First-principles data

With r2SCAN, we obtain for the NiSi2(111)/3C-SiC(111) coincidence interface (Si/Si termination) containing interstitial O (1.13 nm² of interface per solute atom, surface cell ratio 9:13, relative rotation 13.9°, residual SiC strain 2.9% / 2.9%) (remark: not checked against measurements; an idealized interface, with no sites tried inside the SiC; the conductor would break within itself first; includes a transfer of charge that parted faces wouldn't have) an interstitial-solute segregation energy to the SiC fracture surface from bulk NiSi2 (negative for favorable segregation) of -2.68 eV. With r2SCAN, we obtain for interstitial H at the Si-terminated NiSi2(111)–Ta-terminated WC-type TaN(0001) coincidence boundary (0.88 nm² of interface per solute atom, surface cell ratio 7:12, relative rotation 10.9°, residual TaN strain -1% / -1%) (remark: not checked against measurements; an idealized interface, with no sites tried inside the TaN; the host has moments that may be an artifact; the conductor would break within itself first) an interstitial-solute segregation energy to the TaN fracture surface from bulk NiSi2 (negative for favorable segregation) of -3.17 eV.